Simulation summary

Q: What does r²SCAN+rVV10 give for As1 Cu1 K2 in Cmcm, no. 63?
A: The effective mass of electrons is 0.42 m_e.

Q: What does r²SCAN+rVV10 give for Ag2 Cs1 Hf1 Rb1 Se4 in P2, no. 3?
A: The effective mass of electrons is 0.37 m_e.

Q: What does r²SCAN+U give for Ba1 F4 O1 V1 in Fdd2, no. 43?
A: The effective mass of electrons is 23.00 m_e.

Task: estimate the r²SCAN result for MgCrO4 (magnesium chromate(VI)) in C2/m, no. 12.
Answer: effective mass of electrons 6.60 m_e

Task: estimate the r²SCAN+U result for C2 Cr1 Fr1 O6 in R-3, no. 148.
Answer: effective mass of electrons 3.90 m_e

Q: What does r²SCAN give for Ba1 P2 Zn2 in Pnma, no. 62?
A: The effective mass of electrons is 0.38 m_e.

Task: estimate the r²SCAN+rVV10 result for C12H14FeN2O2S2 in P-1, no. 2.
Answer: effective mass of electrons 8.80 m_e

Q: What does r²SCAN give for As2 Ba1 O7 Zn1 in P2_1/c, no. 14?
A: The effective mass of electrons is 0.46 m_e.

Task: estimate the r²SCAN+rVV10 result for C14H11Cl2N in P2_1, no. 4.
Answer: effective mass of electrons 4.40 m_e

Q: What does r²SCAN+rVV10 give for As1 Au1 Se1 in P2_1/c, no. 14?
A: The effective mass of electrons is 0.31 m_e.

Q: What does r²SCAN+rVV10 give for Li3PoO3(OH) in P21/m?
A: The effective mass of electrons is 1.80 m_e.

Task: estimate the r²SCAN result for SnF4 (stannic fluoride) in I4_1/amd, no. 141.
Answer: effective mass of electrons 0.48 m_e